PBEsol predicts that a neutral Al vacancy in LiAlO2 (space group P41212) (32-atom cell) has a net spin moment of the cell of 3 μB and a largest spin moment on one atom of 0.516 μB.
PBEsol predicts that ScMnNi2P2 (space group #26) has a volume of 12.4 Å³/atom.
PBE+D3(BJ) predicts that In2AlGaS2Se2 (space group #6) has a calculated band gap of 0.99 eV.
LDA predicts that SnPb3SeS3 (space group #221) (remark: doubtful) has a shear modulus (Hill average) of 35.60 GPa, a Young's modulus (Hill average) of 90.20 GPa, an elastic constant C11 of 160.6 GPa, an elastic constant C12 of 16.48 GPa, an elastic constant C44 of 21.26 GPa and a Poisson's ratio (Hill average) of 0.267.
RPBE gives a neutral N monovacancy (V_N) (next to 1 Al, 2 Ga and 1 In) in In4Ga3AlN8 (space group #81) (supercell size: 32 atoms, reference: pure elements) (remark: doubtful: it includes the strain energy of another functional's geometry) a defect formation energy of 2.43 eV.
PBE+D3(BJ) gives a sheet of monoclinic indium monoselenide (1-layer slab) a mean distance to the nearest neighbour of 2.665 Å, a height between the outermost atoms of 3.427 Å, a lattice constant a of 4.031 Å and a lattice constant b of 11.09 Å.
PET-OMat-S (machine-learned potential) gives Hf3Zr3N4 (space group Cm) a shear modulus (Hill average) of 58.24 GPa, a Young's modulus (Hill average) of 157.4 GPa, a Poisson's ratio (Hill average) of 0.352, a longitudinal speed of sound in a polycrystal of 5.044 km/s, a transverse speed of sound in a polycrystal of 2.412 km/s and an elastic Debye temperature of 332.3 K.
LDA gives neutral interstitial As (As_i) in InGa2AsSb2 (space group #156) (simulation box of 24 atoms) a density of states within about 0.4 eV of the Fermi level of 0.180 states/eV per atom.
PET-OMAD-S (machine-learned potential) gives the InGaAs2(11-20) surface (space group #156) (6.2 Å thick layer) a surface energy of 0.51 J/m2.
r2SCAN+D3(BJ) predicts that a sheet of Ga6TeSe5 (space group Cm) (1 layer) (remark: doubtful) has a cleavage energy of 0.26 J/m2.
LDA predicts that zinc rhodium oxide (space group #227) (remark: doubtful: it includes the strain energy of another functional's geometry) has an energy of formation of -1.16 eV/atom.
r2SCAN+D4 predicts that Cd2TeS (space group #123) (remark: doubtful: it includes the strain energy of another functional's geometry) has an energy of mixing from CdTe and CdS in the Fm-3m structure of 99.50 meV/atom.
HSEsol gives a sheet of platinum(IV) sulfide (space group #164) (3-layer stack) an electron affinity of 4.83 eV.
PET-MAD-S 1.6 (machine-learned potential) predicts that Al2CS (space group #166) has a volume of 11.9 Å³/atom.
PBE predicts that the Mg2STe(010) surface (space group #8) (4.3 Å thick layer) has an electron affinity of 3.02 eV.
PBE+D3 predicts that a sheet of Sb4Se5S (remark: doubtful: it includes the strain energy of another functional's geometry) has an energy of mixing from Sb2Se3 and Sb2S3 as such sheets of -5.152 meV/atom.
PBE gives SrCaSn2O6 (space group #121) a volume of 13.4 Å³/atom.
LDA predicts that the MnZn(110) surface (space group #221) (8.3 Å thick layer) has a work function of 4.79 eV.
PBE gives SnSiO4 (space group I41/amd) a bulk modulus of 186 GPa.
PBE+D4 predicts that the (11-20) surface of Ga2PAs (space group P3m1) (7.8 Å film) has an electron affinity of 3.69 eV.
r2SCAN gives a neutral interstitial H atom (H_i) in La4Ti3O12 (space group #148) (supercell size: 38 atoms, reference: pure elements) (remark: doubtful: it includes the strain energy of another functional's geometry) a defect formation energy of 1.12 eV.
PBEsol gives a (10-10) film of strontium (thickness ~11 Å, Pb replacing the outermost Sr atoms) a work function of 3.20 eV.
SCAN predicts that HfPt2S6 (space group #162) (remark: doubtful: it includes the strain energy of another functional's geometry) has an energy of formation of -0.88 eV/atom.
PET-OMat-S (machine-learned potential) predicts that the L21 Ni2MnSn(110) surface (6.4 Å thick layer) has a surface energy of 1.29 J/m2.